Simulation summary

With DFT-PBEsol, we obtain for adsorbed atomic I on the (111) surface of Cu (Fm-3m) (unreconstructed, with the B step (close-packed, with a triangular microfacet), on the vicinal (332) surface with terraces 11.7 Å wide, one I per 7.6 Å of step, with I at the step, in an fcc hollow, bonded to 2 Cu of the step's edge and 1 Cu of the terrace) (remark: converged only to about 0.04 eV) a change in the work function from the clean surface's of -0.05 eV.